Computed values

spinel zinc gallium oxide (space group Fd3̄m) by r²SCAN0 => calculated width of the largest electronic gap close to EF 5.735 eV, calculated energy gap between occupied and unoccupied states 5.735 eV